Q: What does LDA give for a two-dimensional crystal of HfTiTeSe3 (remark: doubtful: it includes the strain energy of another functional's geometry)?
A: The mixing energy relative to isostructural HfTiSe4 and HfTiTe4 sheets is 1.075 meV/atom.